DFT results

PET-OMat-S (machine-learned potential) predicts that C₃Pb₃Sn₂Ti₂ in P3m1 has a formation energy per atom of 1.01 eV per atom.
DFT-PBE predicts that ordered Sn₀.₅Ge₀.₂₅Si₀.₂₅ in Pm has a formation energy per atom of 0.09 eV per atom.
PET-OMat-S (machine-learned potential) predicts that In2GaP2Sb in Imm2 has a formation energy per atom of -0.21 eV per atom.
PET-OMat-S (machine-learned potential) predicts that CdPbSSe in Pmm2 has a formation energy per atom of -0.47 eV per atom.
DFT (LDA) predicts that MgPbS₂ in R3m has a formation energy per atom of -0.88 eV per atom.
RPBE gives O₆RuSnSr₂ in Fm3̄m (remark: doubtful: it includes the strain energy of another functional's geometry) a formation energy per atom of -1.75 eV per atom.
MACE-MPA-0 (machine-learned potential) predicts that InNb₂O₈Sc in P2 has a formation energy per atom of -2.76 eV per atom.
optB88-vdW predicts that wurtzite silicon carbide (remark: doubtful: it includes the strain energy of another functional's geometry) has a formation energy per atom of -0.27 eV per atom. In the lab, SiC (phase not stated) shows a formation enthalpy of -66.98 kJ/mol, or -0.3471 eV/atom (298 K).
PET-OMat-S (machine-learned potential) gives ordered Cs₂Hf₀.₅Ti₀.₅Cl₆ in R3̄m a formation energy per atom of -2.14 eV per atom.
DFT-PBEsol gives NiPd₂PtSi₄ in Pm a formation energy per atom of -0.64 eV per atom.
DFT-PBEsol predicts that Al₃GaN₆Sc₂ in Cm has a formation energy per atom of -1.30 eV per atom.
DFT-r2SCAN predicts that a sheet of As₂O₃ (arsenic trioxide) (remark: doubtful: it includes the strain energy of another functional's geometry) has a formation energy per atom of -1.28 eV per atom.
optB88-vdW predicts that LiB (lithium monoboride) in P6₃/mmc has a formation energy per atom of -0.25 eV per atom.
r²SCAN+rVV10 predicts that ordered Ta₀.₂₅Nb₀.₇₅S₁.₇₅Te₀.₂₅ in Cm (remark: doubtful: it includes the strain energy of another functional's geometry) has a formation energy per atom of -1.18 eV per atom.
DFT-PBEsol gives CoFe₂Rh in Cmmm a formation energy per atom of 0.01 eV per atom.
PET-OMat-S (machine-learned potential) gives Ag₃Pt in Cmmm a formation energy per atom of 0.00 eV per atom.
WC gives GeSi7 in Pm (remark: doubtful: it includes the strain energy of another functional's geometry) a formation energy per atom of 0.02 eV per atom.
PET-OMat-S (machine-learned potential) predicts that MnS₂ (manganese disulfide) in Pa3̄ (remark: doubtful: it includes the strain energy of another functional's geometry) has a formation energy per atom of -0.51 eV per atom. Measurements on MnS2 (hauserite, Pa-3) find a formation enthalpy of -223.8 kJ/mol (298.15 K).
DFT-PBE gives LaO₆Sc₂Y in R32 a formation energy per atom of -3.49 eV per atom.
DFT-PBE predicts that BaHfO₆Ti₂ in P4/mmm has a formation energy per atom of -2.70 eV per atom.
DFT-PBEsol predicts that TaSbS5 in I4mm has a formation energy per atom of -0.16 eV per atom.
MACE-MPA-0 (machine-learned potential) gives O₄SnTi in I4̄m2 a formation energy per atom of -2.44 eV per atom.
DFT-PBE gives NdO₃Y in P3m1 a formation energy per atom of -3.42 eV per atom.
DFT-PBEsol gives Al₂InO₆Y in R32 a formation energy per atom of -2.87 eV per atom.